First-principles data

Formula; System; Functional; Remark; Lowest unoccupied level of the slab (after the step, with any gaseous product gone, relative to vacuum) [eV]
H-terminated Si(100)-(2×1) with one H per dimer atom; reaction Si-H* + B(OiPr)3 → Si-B(OiPr)2* + iPrOH (ligand exchange on a hydrogen-ended surface), in-plane supercell area of 1.18 nm²; r2SCAN+rVV10; its k-points omit Γ, so the gap may be too wide; -3.00
amorphous SiO₂ with an areal fluorine density of 4.1 atoms/nm²; "etch step (*O)SiF3 + HCl(g) → *OH + SiClF3(g) (HCl breaking the last Si-O back bond; once the site has reacted with 2 HF), initial d(Si-F) = 1.56, 1.57, 1.57 Å and d(Si-O) = 1.60 Å at the reacting Si, 1.60 Å bond broken, cell area 1.45 nm²"; HSE06-D3(BJ)//r2SCAN+rVV10; "one edge is a state of the slab's back; one patch of a glass that a learned potential made; one site of one small amorphous model; the surface is metastable, as it has a lower form"; -1.83